DFT results

Bi at the Σ7 (321)[-111] symmetric tilt grain boundary in fcc Cu, one solute atom per 0.96 nm² by RPBE (remark: the same calculation in r2SCAN missed its lab check) -> segregation energy at the most stable site, relative to a substitutional site in bulk Cu (negative = favorable segregation) -1.07 eV